Computed values

According to HSE06, Co2Pd3Ni intermetallic in Cm, No. 8 has a density of states N(E) averaged over approximately EF ± 0.4 eV of 0.350 states/eV per atom and a spin polarization near the Fermi level of -31.73 %.

According to PBEsol, a neutral C vacancy defect (site 2 of 3) in ZrHfCN in P3m1, No. 156 (supercell of 36 atoms) has a density of states N(E) averaged over approximately EF ± 0.4 eV of 0.252 states/eV per atom.

At the BEEF-vdW level, WMo8 in I4/mmm shows a density of states N(E) averaged over approximately EF ± 0.4 eV of 0.645 states/eV per atom.

At the BEEF-vdW level, Co5Ni4Ag3 intermetallic in Cm, No. 8 shows a density of states N(E) averaged over approximately EF ± 0.4 eV of 1.098 states/eV per atom, a spin polarization near the Fermi level of -70.14 % and a highest spin moment of any atom of 1.708 μ_B.

According to r2SCAN, NbNi35 intermetallic in P-6m2, No. 187 has a density of states N(E) averaged over approximately EF ± 0.4 eV of 1.371 states/eV per atom, a spin polarization near the Fermi level of -74.27 % and a highest spin moment of any atom of 0.715 μ_B.

At the vdW-DF-cx level, a Sn-on-Au substitution in Nb3Au2 intermetallic in I4/mmm, No. 139 (substituted fraction x = 1/10) shows a density of states N(E) averaged over approximately EF ± 0.4 eV of 0.618 states/eV per atom.

At the PBEsol level, BaZnIn6 intermetallic in P4/mmm, No. 123 shows a density of states N(E) averaged over approximately EF ± 0.4 eV of 0.304 states/eV per atom.

According to PBEsol, a La-on-Ta substitution in TaMoN (tantalum molybdenum nitride) in P4/nmm, No. 129 (x_La = 25%) has a density of states N(E) averaged over approximately EF ± 0.4 eV of 0.363 states/eV per atom.

According to r2SCAN+rVV10, neutral interstitial In in InCoSb (indium cobalt antimonide) in F-43m, No. 216 (supercell of 24 atoms) has a density of states N(E) averaged over approximately EF ± 0.4 eV of 0.428 states/eV per atom.

At the optB86b-vdW level, an Ir-on-Rh substitution in MgZnRhO4 (magnesium zinc rhodium oxide) in Imma, No. 74 (substituted fraction x = 1/4) shows a density of states N(E) averaged over approximately EF ± 0.4 eV of 0.552 states/eV per atom, a spin polarization near the Fermi level of -11.40 %, a net spin magnetic moment per cell of 1.851 μ_B and a highest spin moment of any atom of 0.723 μ_B.

At the r2SCAN level, Au6CuInSn8 intermetallic in P-3m1, No. 164 (remark: doubtful) shows a density of states N(E) averaged over approximately EF ± 0.4 eV of 0.329 states/eV per atom.

At the rev-vdW-DF2 level, Sr6LiMgIn4 intermetallic in C2/m, No. 12 shows a density of states N(E) averaged over approximately EF ± 0.4 eV of 0.726 states/eV per atom.

According to BEEF-vdW, neutral Cu on the Pd site in MgPd2Cu intermetallic in P4/mmm, No. 123 (supercell of 32 atoms) has a density of states N(E) averaged over approximately EF ± 0.4 eV of 0.264 states/eV per atom.

According to LDA, a neutral Hf-on-V antisite in Hf2VPtN in P4/mmm (30-atom cell) has a density of states N(E) averaged over approximately EF ± 0.4 eV of 0.695 states/eV per atom, a net spin magnetic moment per cell of 0.071 μ_B and a highest spin moment of any atom of 0.778 μ_B.

At the PBEsol level, Na substituting for Ir in Nb3Ir in Pm-3n (1 in 8) shows a density of states N(E) averaged over approximately EF ± 0.4 eV of 0.828 states/eV per atom.

According to HSE12s, Pt4PdCu7 in P-3m1 has a density of states N(E) averaged over approximately EF ± 0.4 eV of 0.281 states/eV per atom.

According to r2SCAN, a neutral C vacancy defect (next to 3 Ta and 3 V) in TaNb3V2C3 (tantalum niobium vanadium carbide) in P3m1, No. 156 (supercell of 36 atoms) has a density of states N(E) averaged over approximately EF ± 0.4 eV of 0.594 states/eV per atom.

At the HISS level, W2MoAl intermetallic in P42/mmc, No. 131 shows a density of states N(E) averaged over approximately EF ± 0.4 eV of 0.311 states/eV per atom.

According to r2SCAN, neutral O in an interstitial position in TaMo intermetallic in P4/nmm, No. 129 (supercell of 32 atoms) has a density of states N(E) averaged over approximately EF ± 0.4 eV of 0.629 states/eV per atom.

According to HSE06, a Sc-on-Pt substitution in VPt3 intermetallic in Pm-3m, No. 221 (substituted fraction x = 1/24) has a density of states N(E) averaged over approximately EF ± 0.4 eV of 0.392 states/eV per atom, a spin polarization near the Fermi level of 27.48 %, a net spin magnetic moment per cell of 12.95 μ_B and a highest spin moment of any atom of 1.918 μ_B.

According to r2SCAN+SOC, a neutral Zn vacancy defect (site 1 of 4) in ordered Hf0.25Zr0.75Zn2 in P3m1, No. 156 (supercell of 36 atoms) has a density of states N(E) averaged over approximately EF ± 0.4 eV of 0.918 states/eV per atom.

According to r2SCAN, an Au-on-Li substitution in LiIrSn4 intermetallic in Fmmm, No. 69 (substituted fraction x = 1/4) has a density of states N(E) averaged over approximately EF ± 0.4 eV of 0.231 states/eV per atom.

According to r2SCAN, neutral Sb on the Si site in Y6Si2SbTe3 in P-1, No. 2 (supercell of 36 atoms) has a density of states N(E) averaged over approximately EF ± 0.4 eV of 0.264 states/eV per atom.

At the LDA level, Li2Ta3N5 (lithium tantalum nitride) in C2/m, No. 12 shows a density of states N(E) averaged over approximately EF ± 0.4 eV of 0.176 states/eV per atom.

According to PBEsol, neutral B in an interstitial position in Pd5HgAs (palladium mercury arsenide) in P4/mmm, No. 123 (supercell of 28 atoms) has a density of states N(E) averaged over approximately EF ± 0.4 eV of 0.280 states/eV per atom.

According to PBEsol, Zn substituting for Pd in PdAl in P213 (1 in 16) has a density of states N(E) averaged over approximately EF ± 0.4 eV of 0.167 states/eV per atom.

According to r2SCAN, Ge substituting for Tl in LaPdTl in P31m (1 in 9) has a density of states N(E) averaged over approximately EF ± 0.4 eV of 0.580 states/eV per atom.

According to HSE06, NbNi5 intermetallic in F-43m, No. 216 has a density of states N(E) averaged over approximately EF ± 0.4 eV of 0.467 states/eV per atom, a G_VRH of 106.6 GPa, a polycrystalline Young's modulus (Hill) of 277.1 GPa, a second-order elastic constant C11 of 359.4 GPa, a second-order elastic constant C12 of 166.4 GPa and a second-order elastic constant C44 of 113.9 GPa.

According to HSE06, an Au-on-Ag substitution (next to 4 Ag, 5 Co and 3 Cu) in Co2Ag2Cu3 intermetallic in Cm, No. 8 (substituted fraction x = 1/10) has a density of states N(E) averaged over approximately EF ± 0.4 eV of 0.246 states/eV per atom.

At the v2-sregTM level, Fe3Co4NiB4 (iron cobalt nickel boride) in Cmm2, No. 35 shows a density of states N(E) averaged over approximately EF ± 0.4 eV of 0.681 states/eV per atom, a spin polarization near the Fermi level of -39.64 % and a highest spin moment of any atom of 2.273 μ_B.

According to HISS, a neutral Zr vacancy defect in ZrNbB2 (zirconium niobium boride) in Amm2, No. 38 (supercell of 28 atoms) has a density of states N(E) averaged over approximately EF ± 0.4 eV of 0.294 states/eV per atom.

According to PBEsol, TiVN2 (titanium vanadium nitride) in P4/mmm, No. 123 has a density of states N(E) averaged over approximately EF ± 0.4 eV of 0.646 states/eV per atom, a G_VRH of 185.0 GPa, a polycrystalline Young's modulus (Hill) of 465.2 GPa, an energy relative to the composition-weighted average of TiN and VN in their Fm-3m forms of 9.568 meV per atom, a Poisson's ratio (Hill) of 0.258 and a longitudinal wave velocity of the polycrystalline aggregate of 9.774 km s⁻¹.